Calculated properties

a-SiO2 (4.1 OH/nm²), C atom (in C7H6O; bonded to 3 C) of reacted benzaldehyde (inserted into a surface Si-O bond), surface coverage 0.69 nm⁻²; r2SCAN ΔSCF on r2SCAN+rVV10 geometries (remark: not checked against measurements; one small patch, and a learned potential made the glass; the surface is metastable, as it has a lower form; other products may be lower); core-level C 1s binding-energy shift (relative to C bonded to 3 C in gaseous benzaldehyde): -0.52 eV; initial-state part of the C 1s shift (relative to C bonded to 3 C in gaseous benzaldehyde): 0.32 eV; final-state (screening) part of the C 1s shift (relative to C bonded to 3 C in gaseous benzaldehyde): -0.84 eV